| Compound | Space group | Case | Theory | Surface energy [J m-2] |
|---|---|---|---|---|
| Lu2Zn6Th2O6S7 | P-4m2 | (201) surface | r2SCAN meta-GGA | 0.80 |
| intermetallic ScMnCo2 | No. 225 | (3 1 1)-oriented surface | r2SCAN meta-GGA | 1.76 |
| VW | Cmmm | (111) surface | r2SCAN meta-GGA | 3.43 |
| InAlSe3 | Cc | (110) surface | r2SCAN meta-GGA | 0.37 |
| CaIn2As2 | P63/mmc | (10-10) surface | r²SCAN+rVV10 | 0.80 |
| intermetallic LiFeIr2 | No. 225 | (1 0 0)-oriented surface | r2SCAN meta-GGA | 2.37 |
| Ac3SbP2 | Immm | (130) surface | r²SCAN+rVV10 | 0.70 |
| KVO3 | Pbcm | (010) surface | r2SCAN meta-GGA | 0.33 |